Computed values

Crystal & Space group & Case & Theory & me* [m_e] & experiment \\
\hline
cubic boron nitride (BN) & F4̄3m, No. 216 & 2 GPa & RPBE & 0.39 & - \\
zinc-blende silicon carbide & - & (110) biaxial strain, ε = +3% & SCAN & 0.30 & unstrained SiC (3C, F-43m): electron mass = 0.32 m_e (conductivity) \\